Simulation summary

BaO (No. 129)
functional: r2SCAN+rVV10
electron effective mass: 0.69 electron masses
measured: BaO (phase not stated): electron mass = 0.59 m_e (600 K, Hall mobility)

MoSTe, nanosheet
functional: LDA (VWN)
electron effective mass: 0.67 electron masses